Calculated properties

We ran PBE on In₄Ga₃PAs₆ [R3m] (ε_[0001] = -1.5%, uniaxial) and found that its V/N is 26.4 A^3/atom.